When Pt_{Zr} in monoclinic ZrO2 (P2_1/c, No. 14) (μ_tot(q = -1) = 1 μB, μ_tot(q = -2) = 0 μB, q = -1 in a metastable atomic configuration) is calculated with r2SCAN (remark: one charge is never the lowest (negative U); such values missed their lab check), the PL band width W(0 K) for electron capture by the -1 state is 0.48 eV.
We ran r2SCAN+rVV10 on the reaction OH* → O* + H* (decomposition of an adsorbed fragment; the group's H moves to a surface N atom that is three or more bonds from its site, and its O atom bonds to a surface In atom that is two bonds from its site) at two bonded surface atoms (In-OH and N-H) on otherwise clean InN(11-20) (1.40 nm² cell) (remark: the reference surface relaxed to a lower form) and found that its E_ZPE(TS) − E_ZPE(initial state) is -0.11 eV and its difference in zero-point energy between products and reactants (products minus reactants) is 0.01 eV.
When an ordered monolayer of the phosphonic acid C6H6F9O3P (R-PO(OH)2 → RPO3H* + ½ H2, R = 1H,1H,2H,2H-perfluorohexyl) on bare Ru(0001) (3.17 molecules per nm², 2 per cell) is calculated with rev-vdW-DF2 (remark: this kind of calculation missed its lab check), the adlayer thickness from the outermost atom of the uncoated surface to that of the adsorbates, disregarding hydrogen is 9.7 Å.
When a nearest-neighbor B_{Si}–Mg_{Si} pair in low quartz (SiO2) (charge-state-specific ground-state geometry) is calculated with DD-r2SCAN (remark: the supercell may bias an open shell's anisotropy; not checked against measurements), the linear strain dependence of the formation energy under in-plane biaxial tension on (001), defect charge -2, Fermi level pinned at the valence band edge is -37 meV/%, the minimum ∂E_form/∂ε over orientations, uniaxial tension along [100] with lateral relaxation, charge state -2, Fermi level at E_v is -44 meV/% and the maximum strain derivative of the defect formation energy over orientations, uniaxial tension along [100], charge state -2, Fermi level at the VBM is 29 meV/%.
When a nearest-neighbor Be_{Al}–Li_{Al} pair in AlN (charge -1, spin 1, about C1 symmetry, nucleus: N with 1 Be at 1.78 Å, 2 Al at 1.89 to 1.91 Å and 1 Li at 2.18 Å, with the most spin) is calculated with r2SCAN on HSE06 geometries (remark: in a test radical the isotropic part was over 25% off the all-electron value), the ¹⁴N Fermi contact hyperfine constant is 21.5 MHz and the nitrogen-14 anisotropic hyperfine parameter (A∥ − a)/2 is 17.4 MHz.
When an O atom (bonded to 1 Ga and 2 Zn; 1.98 Å from the defect) at interstitial H (charge +1; as a hydroxyl; nearest metals In at 2.6 Å, In at 2.7 Å, In at 2.7 Å, Ga at 2.8 Å and In at 3.0 Å) in a-InGaZnO (In:Ga:Zn = 3:2:1) is calculated with r2SCAN (remark: not checked against measurements; a learned potential made the glass; without the cell's charged background, about 0.2 eV higher per unit of positive charge; with the core hole its sign may differ), the initial-state O 1s binding energy relative to the average for oxygen in the defect-free film is -0.10 eV and the initial-state O 1s core-level binding energy shift relative to the same atom in the defect-free structure is 0.08 eV.
We ran PBEsol ΔSCF on r2SCAN+rVV10 geometries on a surface Ti atom (bonded to 5 N, and to Co of the adsorbate; level with the adsorbate-free surface's top heavy atom) beside the adsorbed product of the step CCTBA → CO* + C11H10Co2O5* (CCTBA dissociates at its Co-C bond) on bare TiN(100) (coverage 0.86 per nm²) (remark: its lab check passed, but had no case like this; the product may have lower forms) and found that its XPS chemical shift of Ti 2p3/2 from the substrate component is 0.22 eV.
When a zero-bias junction of FE HfO2(001) (Pca2_1) with Ti-terminated TiN(111) on both sides (8 cation planes thick, rock-salt TiN strained to fit the film, abrupt single-domain model, polarization counted from cubic fluorite, with 1/2 F added for each outermost cation at its top interface, polarized away from the top interface) is calculated with PBEsol on r2SCAN+rVV10 geometries (remark: not checked against measurements; includes any change in the interface's reconstruction), the energy change from the stoichiometric interface (relative to F2 at 0 K, uncorrected) is -4.36 eV per F added.
When an In atom (bonded to 7 O; 3.31 Å from the defect) at an O vacancy (charge +2; the missing O was bonded to 2 In and 1 Ga; nearest metals In at 1.9 Å, In at 2.3 Å, Ga at 2.6 Å, Ga at 3.1 Å and In at 3.2 Å) in a-InGaO (In:Ga = 1:1) is calculated with r2SCAN (remark: such values missed their lab check, which had only other elements; a learned potential made the glass), the ¹¹⁵In quadrupole coupling C_Q (eQV_zz/h) is -100 MHz and the asymmetry parameter of the nuclear quadrupole interaction is 0.48.
When chlorine transfer to the surface (SiH2Cl2* → SiH2Cl* + Cl*) on Si-terminated NbSi2(10-12) with an initial Si adatom density of 13.7 nm⁻² (cell cross-section 1.53 nm^2) is calculated with optB88-vdW//rev-vdW-DF2 (remark: the same calculation in rev-vdW-DF2 missed its lab check on clean surfaces' barriers; the layer has a lower arrangement that the search missed), the activation energy from the adsorbed reactant is 0.66 eV and the transition-state energy relative to the gas-phase reactant is 0.12 eV.
We ran HSE06 on vacant Ga site near the interface of pseudomorphic Al0.5Ga0.5N on GaN(0001) (1.0-Å depth in GaN relative to interface 1, (0001) (Ga-polar) GaN face adjoining Al0.5Ga0.5N, bonded to 4 N atoms) (remark: one site in one model; this method missed its lab check) and found that its effective U for charge state -1 is 0.44 eV and its effective U for charge state -2 is 0.41 eV.
We ran HSE06 on a nearest-neighbor N_{O}–Ta_{Hf} pair in monoclinic HfO2 (charge -1, spin 1/2, on the O site with 4 Hf at a mean 2.20 Å, about C1 symmetry, nucleus: Hf with 6 O at 2.05 to 2.26 Å and 1 N at 2.12 Å, 3.34 Å from the atom with the most spin) (remark: hardly checked against measurements for such a metal; the isotropic part lacks core polarization) and found that its Hf-177 isotropic HFCC is 18.9 MHz and its dipolar ¹⁷⁷Hf hyperfine coupling constant T (A∥ = a_iso + 2T) is -0.36 MHz.
We ran PBEsol on the band of the bend of CH bonded to two C and Rh (mixed with the in-plane vibration of H bonded to three Rh; the 6th highest in wavenumber of 6 such; 5 modes per cell) at the reacting site before the step C5H5* + H* → CpH (earlier: CpH dissociates at a bond to H) on bare Rh(111) (1.0 nm² cell) (remark: such values missed their lab check in r2SCAN+rVV10) and found that its intensity-weighted band centre (harmonic) is 782 cm⁻¹.
We ran HSE06 on a nearest-neighbor F_{O}–Fe_{Ga} pair in β-Ga2O3 (charge 0, spin 2, on the O site with 3 Ga at a mean 1.91 Å and the Ga site with 6 O at a mean 2.00 Å, about C1 symmetry, nucleus: O with 3 Ga at 1.84 to 2.03 Å and 1 Fe at 2.13 Å, 2.13 Å from the atom with the most spin) (remark: the sign means little, as η is near 1) and found that its ¹⁷O nuclear quadrupole coupling e²Qq/h is 3.16 MHz and its nuclear quadrupole coupling asymmetry η is 0.97.
When Pt_{i} in sapphire (Al2O3) (charge +1, spin 1/2, about C1 symmetry, nucleus: Al with 4 O at 1.75 to 1.95 Å and 1 Pt at 2.19 Å, 2.19 Å from the atom with the most spin) is calculated with PBEsol on HSE06 geometries (remark: the isotropic part lacks core polarization), the isotropic ²⁷Al HFCC is -24.0 MHz and the ²⁷Al anisotropic hyperfine constant b (A∥ = a + 2b) is -0.13 MHz.
We ran TASK on near-interface O interstitial in the o-Hf0.5Zr0.5O2(100)/a-SiO2 stack (in a-SiO2, 0.8 Å from interface 2, nearest neighbours 1 O + 1 Si (q = +2) and 1 Hf + 2 Si (q = -2)) (remark: one site in one model; includes a wider rearrangement of the stack; its rebonding leaves an atom further out short of a bond; the same calculation in HSE06 missed its lab check) and found that its effective U for charge state +1 is 0.60 eV.
When the reaction SiH3Cl* → SiH3* + Cl* on Si-terminated CoSi2(111) precovered with 3.4 (EtCp) per nm² (cell cross-section 1.49 nm^2) is calculated with r2SCAN+rVV10//rev-vdW-DF2 (remark: the same calculation in rev-vdW-DF2 missed its lab check on clean surfaces' barriers; the layer has a lower arrangement that the search missed; no saddle, and the path may rise further), the energy barrier of the proposed pathway from the adsorbed reactant is 2.22 eV and the E_max of the proposed path vs. gas-phase reactant is 1.87 eV.
When an O vacancy near the interface of SiO2 on Si0.5Ge0.5(001) strained to Si (5.7 Å into the amorphous SiO2 from interface 1, total charge 0, reaction: Si-Si + H2 → Si-H + H-Si) is calculated with HISS (remark: one path at one site in one model; the reactants have a lower arrangement; not checked against measurements), the formation energy of the initial state from the neutral site and gas-phase H2 is 0.57 eV.
We ran LAK ΔSCF on r2SCAN geometries on an O atom (neighbours Zn at 2.01 Å (which has 3 O), Zn at 2.02 Å (4 O), In at 2.24 Å (5 O), In at 2.28 Å (6 O); 2.65 Å from the defect) at an O vacancy with one H 2.7 Å away (charge -1; as H on metal; the missing O was bonded to 3 In and 1 Zn; the metals nearest to the vacant site are In at 1.5 Å, In at 2.1 Å, Zn at 2.2 Å, In at 2.4 Å and In at 3.7 Å) in amorphous In-Zn oxide (In:Zn = 2:1) (remark: not checked against measurements; a learned potential made the glass; it may ionize in a larger cell; metals trap two of the electrons, and in HSE06 such forms are almost never as stable as charge +1; without the cell's charged background, about 0.2 eV higher per unit of positive charge) and found that its O 1s XPS binding energy shift vs. the mean over O atoms in the defect-free film is -0.19 eV.
When a vacancy of Ge next to interstitial F in diamond-cubic Ge (Fd-3m) (at the measured lattice, charge 0, spin 1/2, about Cs symmetry) is calculated with r2SCAN on HSE06 geometries (remark: sensitive to the k-mesh), the total fluorine spin population is 0.04 electrons and the total germanium spin population is 0.96 electrons.
When dissolved Be in hexagonal Zr (P6_3/mmc, No. 194) is calculated with RPBE on r2SCAN geometries (remark: the same calculation in r2SCAN missed its lab check on differences between solutes), the activation energy for vacancy-mediated diffusion at equilibrium, referenced to the most stable site is 2.95 eV.
We ran r2SCAN on HSE06 geometries on Mn on Si's site in zinc-blende SiGe (F-43m) (an ordered alloy, charge +1, spin 1, about Td symmetry, nucleus: Si with 4 Ge at 2.40 Å, 6.79 Å from the atom with the most spin, mean of 12 alike) (remark: may be spin-contaminated) and found that its spin-up minus spin-down electron count in the atom's Voronoi cell is -0.004 electrons.
When Nb_{Al} in cubic ordered In0.75Al0.25As (P-43m, No. 215) (atomically ordered alloy) is calculated with HSE06 (remark: spin-orbit coupling matters here, and is left out; less sure for a partly filled d or f shell; a charge may not be stable), the charge-state transition level (2+/+) referenced to the VBM is 0.19 eV and the charge-state transition level (2+/+) under the CBM is 0.85 eV.
When a surface Ga atom (bonded to 3 As, and to I of the adsorbate; 0.2 Å below the adsorbate-free surface's top heavy atom) beside reacted SiH2I2 (split into H2ISi (on As) and I (on Ga)) on bare GaAs(110) (coverage 0.74 per nm²) is calculated with PBEsol ΔSCF on r2SCAN+rVV10 geometries (remark: its lab check passed, but had no case like this; its calibration, in a metal, may not carry over; other products may be lower), the Ga 2p3/2 core ionization energy (relative to the vacuum level of the surface with no adsorbate, calibrated using one experimental peak) is 1121.85 eV.
When interstitial H near the interface of Si3N4 on the polar faces of Al0.25Ga0.75N (5.7 Å into the amorphous Si3N4 from interface 2, the N face, (000-1), of Al0.25Ga0.75N against Si3N4, bonded to 1 N at charge +1, bonded to 1 Si at charge -1) is calculated with HSE06 (remark: one site in one model; one charge is only metastable; its rebonding leaves an atom further out short of a bond; the H stays a proton, with its electrons on the stack's own atoms; this method missed its lab check; includes rebonding), the vertical charge transition level above the Al0.25Ga0.75N VBM (charge 0 → +1) is 2.55 eV, the structural relaxation energy after vertical charging, q = 0 to q = +1 is 2.00 eV and the mass-weighted atomic displacement on charge capture or emission, ΔQ (+1/0) is 7.9 amu^½ Å.
We ran r2SCAN on a Zn atom (bonded to 4 O at 1.92 to 2.12 Å) in a-InZnO (In:Zn = 1:2) (sample 4, generated by quenching, no defect introduced) (remark: such values missed their lab check; a learned potential made the glass) and found that its QCC C_Q for Zn-67 is -24.6 MHz and its asymmetry parameter of the nuclear quadrupole interaction is 0.57.
We ran r2SCAN on cubic ZrN (110) (Fm-3m, No. 225) (slab thickness 16.2 Å, stepped cleavage surface, lateral cell dimensions 4.59 × 6.49 Å, Zr at depth 0.13 Å from the uppermost atom) (remark: r2SCAN probably overstates the clean faces' magnetism) and found that its Bader effective charge Q is 1.98 e, its shortest zirconium-nitrogen distance is 2.076 Å and its atomic magnetic moment is 0.01 μ_B.
When the reaction Sn-O + H2 → Sn-H + H-O of one molecule with one Sn-O bond in non-crystalline ZnSnO3 (one reaction site selected for a low transition state, bond length 2.11 Å, 6 O on the attacked Sn, 1 Zn and 2 Sn on the leaving O, angles to that bond at O of 116° and 133°) is calculated with r2SCAN+rVV10 (remark: this method missed its lab check on reaction energies; a learned potential made the glass; other bonds change too; the search is unsure in glasses with a metal; reducing the cations instead may be far more favourable; the molecule falls apart with no barrier; includes a lasting rearrangement of the glass), the reaction free energy (25 °C, 1 bar of each gas) is 0.89 eV, the reaction free energy (400 °C, 1 bar of each gas) is 1.40 eV and the reaction free energy (900 °C, 1 bar of each gas) is 2.09 eV.
We ran r2SCAN+rVV10 on a lone S atom on free-standing monolayer h-BN with a hexagonal hole made by removing the six atoms of one ring (remark: barely checked against measurements) and found that its adsorption energy E_ads at the most favourable site (referenced to the free atom, positive means bound) is 5.90 eV and its change in adsorption energy from the pristine sheet to the deepest site, negative if more strongly bound is -5.16 eV.
We ran r2SCAN+rVV10 on polar orthorhombic HfO2 (space group 29) with cation-site In at 6.25% and compensating O vacancies on 1.56% of the O sublattice ((111) film, 0% biaxial strain, Hf30In2O63 SQS cell, homogeneous polarization switching with polar and spacer layers interchanged) (remark: not checked against measurements) and found that its energy difference between the reversed and initial states at fixed dopant positions is 8.1 meV per formula unit, its switched charge density along c divided by two (P_s) is 50.2 μC/cm2 and its out-of-plane spontaneous polarization is 29.3 μC/cm2.
We ran PBE0-D3(BJ)/SMD//B3LYP-D4 on the aqueous cleavage of the Si-C bond of Si(OH)3-CH2Si(OH)3 (a cluster model of SiC or SiCO) by acid hydrolysis with H3O⁺ (3 further explicit waters, etchant at 1 mol/L, dissociative path) (remark: this method missed its lab check; the change with temperature is unreliable; probably too high, as the hydronium must stay beside the bond) and found that its log10 of the Eyring rate constant per bond (s⁻¹) at 80 °C and 1 M etchant is -11.5 and its log10 of the Eyring rate constant per bond (s⁻¹) at 160 °C and 1 M etchant is -8.9.
We ran LAK on r2SCAN geometries on an In atom (bonded to 6 O; 3.15 Å from the defect) at interstitial H (charge -1; as H on metal; nearest metals In at 1.8 Å, Zn at 1.9 Å, In at 2.8 Å, Zn at 2.9 Å and In at 2.9 Å) in a-InZnO (In:Zn = 5:1) (remark: such values missed their lab check, which had only other elements; a learned potential made the glass; usually not the lowest form at this charge) and found that its ¹¹⁵In quadrupole coupling C_Q (eQV_zz/h) is -349 MHz.